First-principles data

With PBEsol, we obtain for a 6-atom Mg cluster on graphene (lowest form found, unreacted with the surface) (remark: the same calculation in r2SCAN+rVV10 missed its lab check; a larger cell may hold a lower, longer shape) an E_b = [n E_adatom/slab − E_cluster/slab − (n − 1) E_slab]/n of 0.52 eV, an adatom detachment energy (one atom, final state an isolated adatom) of 0.62 eV, an E/atom above the bulk metal of 1.14 eV, a cohesive energy per atom of the adsorbed cluster, including its bonding to the surface, vs. free atoms (positive = bound) of 0.58 eV, an energy cost of dividing into two surface-bound clusters with 4 and 2 atoms of 1.20 eV and an energy cost of dividing into two surface-bound clusters with 3 and 3 atoms of 1.78 eV.
Calculations on In_6 on monolayer h-BN (lowest form found, unreacted with the surface) with HSE06+D3(BJ)//r²SCAN+rVV10 (remark: the same calculation in r2SCAN+rVV10 missed its lab check) yield an E_b = [n E_adatom/slab − E_cluster/slab − (n − 1) E_slab]/n of 1.26 eV, a cohesive energy per atom of the adsorbed cluster, including its bonding to the surface, vs. free atoms (positive = bound) of 1.68 eV and an energy cost of dividing into two surface-bound clusters with 4 and 2 atoms of 2.05 eV.
With HSE06+D3(BJ)//r²SCAN+rVV10, we obtain for Mn_2 cluster on α-cristobalite SiO2(101) with 4.9 single silanols per nm² (lowest form found, unreacted with the surface) (remark: the same calculation in r2SCAN+rVV10 missed its lab check; the program warned about an electronic state) an E_b = [n E_adatom/slab − E_cluster/slab − (n − 1) E_slab]/n of -0.06 eV, an adatom detachment energy (one atom, final state an isolated adatom) of -0.12 eV and a cohesive energy per atom of the adsorbed cluster, including its bonding to the surface, vs. free atoms (positive = bound) of 0.40 eV.
With PBEsol, we obtain for a 5-atom Cu cluster on bare β-Si3N4(0001) (lowest form found, unreacted with the surface) (remark: the same calculation in r2SCAN+rVV10 missed its lab check; the program warned about an electronic state; the surface is metastable, as it has a lower form) an E_b = [n E_adatom/slab − E_cluster/slab − (n − 1) E_slab]/n of 0.24 eV, an adatom detachment energy (one atom, final state an isolated adatom) of 0.40 eV, an E/atom above the bulk metal of 0.23 eV, a cohesive energy per atom of the adsorbed cluster, including its bonding to the surface, vs. free atoms (positive = bound) of 3.85 eV and an energy cost of dividing into two surface-bound clusters with 3 and 2 atoms of 0.71 eV.
With RPBE, we obtain for a 5-atom Ir cluster on bare TiN(111), ending in Ti (lowest form found, unreacted with the surface) (remark: the same calculation in r2SCAN+rVV10 missed its lab check; a larger cell may hold a lower, longer shape; the slab's magnetism may be an artefact) an E_b = [n E_adatom/slab − E_cluster/slab − (n − 1) E_slab]/n of 0.01 eV, an E/atom above the bulk metal of -0.71 eV, a cohesive energy per atom of the adsorbed cluster, including its bonding to the surface, vs. free atoms (positive = bound) of 7.24 eV and an energy cost of dividing into two surface-bound clusters with 3 and 2 atoms of 0.21 eV.
Calculations on a 5-atom Al cluster on θ-TaN(0001), with a full layer of NH in the places of the next N (lowest form found, unreacted with the surface) with r²SCAN+rVV10 (remark: this method missed its lab check; the program warned about an electronic state; the slab's magnetism may be an artefact; an idealized termination) yield an E_b = [n E_adatom/slab − E_cluster/slab − (n − 1) E_slab]/n of -0.62 eV, an E/atom above the bulk metal of 0.36 eV, a cohesive energy per atom of the adsorbed cluster, including its bonding to the surface, vs. free atoms (positive = bound) of 3.38 eV and an energy cost of dividing into two surface-bound clusters with 3 and 2 atoms of -0.57 eV.
Calculations on a 3-atom W cluster on Si(100)-(2×1), with one NH2 and one H on each dimer, and every NH2 on the same side of the row (lowest form found, including any reaction with the surface) with rev-vdW-DF2 (remark: the same calculation in r2SCAN+rVV10 missed its lab check; an atom lies within the surface; includes the cost of raising sunken adatoms to the surface; it reacts with the surface, and a lower structure may well be missing) yield an E_b = [n E_adatom/slab − E_cluster/slab − (n − 1) E_slab]/n of 1.36 eV.
Calculations on Au_3 on clean TaC(100) (lowest form found, unreacted with the surface) with PBEsol (remark: the same calculation in r2SCAN+rVV10 missed its lab check) yield an E_b = [n E_adatom/slab − E_cluster/slab − (n − 1) E_slab]/n of 0.24 eV, an adatom detachment energy (one atom, final state an isolated adatom) of 0.52 eV, an E/atom above the bulk metal of 0.67 eV and a cohesive energy per atom of the adsorbed cluster, including its bonding to the surface, vs. free atoms (positive = bound) of 3.06 eV.
Calculations on a 3-atom Co cluster on monolayer 1T-SnS2 (lowest form found, including any reaction with the surface) with rev-vdW-DF2 (remark: the same calculation in r2SCAN+rVV10 missed its lab check; an atom lies within the surface; it reacts with the surface, and a lower structure may well be missing; its magnetic state differs between methods) yield an E_b = [n E_adatom/slab − E_cluster/slab − (n − 1) E_slab]/n of 0.39 eV, an E/atom above the bulk metal of 0.27 eV and a cohesive energy per atom of the adsorbed cluster, including its bonding to the surface, vs. free atoms (positive = bound) of 4.90 eV.
With PBEsol, we obtain for Mo_3 cluster supported on a MoTe2 monolayer (lowest form found, unreacted with the surface) (remark: the same calculation in r2SCAN+rVV10 missed its lab check; an atom lies within the surface; includes the cost of raising sunken adatoms to the surface; the flat form isn't level) an E_b = [n E_adatom/slab − E_cluster/slab − (n − 1) E_slab]/n of -0.56 eV.
Calculations on 5-atom silver cluster on an unsupported MoS2 monolayer with one out of 16 upper-layer S atoms missing (lowest form found, unreacted with the surface) with PBEsol (remark: the same calculation in r2SCAN+rVV10 missed its lab check; each separated part has a vacancy of its own) yield an E_b = [n E_adatom/slab − E_cluster/slab − (n − 1) E_slab]/n of -0.49 eV, an adatom detachment energy (one atom, final state an isolated adatom) of -0.62 eV and an energy cost of dividing into two surface-bound clusters with 3 and 2 atoms of 0.21 eV.
Calculations on cobalt cluster containing 6 atoms, supported on ruthenium(0001) (lowest form found, unreacted with the surface) with r²SCAN+rVV10 (remark: this method missed its lab check) yield an E_b = [n E_adatom/slab − E_cluster/slab − (n − 1) E_slab]/n of 0.44 eV, an adatom detachment energy (one atom, final state an isolated adatom) of 0.69 eV, a cohesive energy per atom of the adsorbed cluster, including its bonding to the surface, vs. free atoms (positive = bound) of 4.46 eV, an energy cost of dividing into two surface-bound clusters with 4 and 2 atoms of 1.14 eV and an energy cost of dividing into two surface-bound clusters with 3 and 3 atoms of 1.07 eV.
With PBEsol, we obtain for Ta_3 on bare wz-ZnO(10-10) (lowest form found, including any reaction with the surface) (remark: the same calculation in r2SCAN+rVV10 missed its lab check; may include a change of the surface itself; it reacts with the surface, and a lower structure may well be missing) an E_b = [n E_adatom/slab − E_cluster/slab − (n − 1) E_slab]/n of 0.82 eV, an E/atom above the bulk metal of -0.43 eV and a cohesive energy per atom of the adsorbed cluster, including its bonding to the surface, vs. free atoms (positive = bound) of 9.36 eV.
Calculations on a 6-atom W cluster on Ti(0001) (lowest form found, unreacted with the surface) with PBEsol (remark: the same calculation in r2SCAN+rVV10 missed its lab check; includes a change of the slab's own moment; rests on an intact structure that is metastable against reacting with the surface; the program warned about an electronic state; the slab's magnetism may be an artefact) yield an E_b = [n E_adatom/slab − E_cluster/slab − (n − 1) E_slab]/n of 0.99 eV and an adatom detachment energy (one atom, final state an isolated adatom) of 1.24 eV.
With rev-vdW-DF2, we obtain for a 2-atom Cu cluster on bare AlN(10-10) (lowest form found, unreacted with the surface) (remark: the same calculation in r2SCAN+rVV10 missed its lab check; the flat form isn't level) an E_b = [n E_adatom/slab − E_cluster/slab − (n − 1) E_slab]/n of 0.49 eV, an adatom detachment energy (one atom, final state an isolated adatom) of 0.99 eV, an E/atom above the bulk metal of 0.97 eV and a cohesive energy per atom of the adsorbed cluster, including its bonding to the surface, vs. free atoms (positive = bound) of 2.63 eV.
Calculations on a 6-atom Co cluster on bare MgO(100) (lowest form found, unreacted with the surface) with HSE06+D3(BJ)//r²SCAN+rVV10 (remark: the same calculation in r2SCAN+rVV10 missed its lab check) yield an E_b = [n E_adatom/slab − E_cluster/slab − (n − 1) E_slab]/n of 0.90 eV, a cohesive energy per atom of the adsorbed cluster, including its bonding to the surface, vs. free atoms (positive = bound) of 2.15 eV and an energy cost of dividing into two surface-bound clusters with 4 and 2 atoms of 2.32 eV.